Simulation summary

r2SCAN run on a-InGaZnO4 model prepared by cooling at 270 K/ps, O atom (bonded to 1 In and 3 Zn at 1.97 to 2.15 Å) (the lower in coupling of 2 such), quenched sample no. 1, free of defects (remark: such values missed their lab check; a learned potential made the glass) finished: quadrupole coupling C_Q of ¹⁷O = -1.35 MHz, field-gradient asymmetry η = 0.86